NbTiS₄ in P2₁/c; DFT (PBEsol); heat of formation: -1.1 eV atom⁻¹
InCoF₅ in Cmcm; PBE+U; heat of formation: -2.5 eV atom⁻¹
HfAuGe in I4/mmm; DFT (PBEsol); heat of formation: -0.5 eV atom⁻¹
ScKN₂I₂ in P4/mbm; optB86b-vdW (remark: doubtful: it includes the strain energy of another functional's geometry); heat of formation: -1.1 eV atom⁻¹
TaBGe₂ in R3m; PET-MAD-S 1.6 (machine-learned potential); heat of formation: 0.3 eV atom⁻¹
Al₄PAs₃ in Pmm2; PET-OMat-S (machine-learned potential); heat of formation: -0.5 eV atom⁻¹
AlGd₂Ge₃ in Pnma; PBE+U; heat of formation: -0.6 eV atom⁻¹
Al₂CoO₄ in Fd3̄m; WC (remark: not the ground state; doubtful: it includes the strain energy of another functional's geometry); heat of formation: -2.5 eV atom⁻¹ [experimental value: formation enthalpy -1947 kJ/mol, or -2.8829 eV/atom (298 K)]
VNbC₂ in R3̄m; DFT (PBE); heat of formation: -0.5 eV atom⁻¹
Ge₂OF₅ in C2/m; DFT (LDA); heat of formation: -2.4 eV atom⁻¹
AlGa₃N₂P₂ in Cmm2; revPBE+D3(BJ) (remark: doubtful: it includes the strain energy of another functional's geometry); heat of formation: -0.4 eV atom⁻¹
Co2Ni2Cu in R3m; DFT (r2SCAN) (remark: doubtful: it includes the strain energy of another functional's geometry); heat of formation: 0.1 eV atom⁻¹
HgZnAg₂As₂S₆ in P1; PET-OMat-S (machine-learned potential); heat of formation: -0.2 eV atom⁻¹
GaInPSb in P3m1; LAK (remark: doubtful: it includes the strain energy of another functional's geometry); heat of formation: -0.3 eV atom⁻¹
InLiPI in R3m; PET-OMat-S (machine-learned potential); heat of formation: -0.5 eV atom⁻¹
Sn₃SrBa₂O₉ in P3̄m1; DFT (PBEsol) (remark: doubtful: it includes the strain energy of another functional's geometry); heat of formation: -2.2 eV atom⁻¹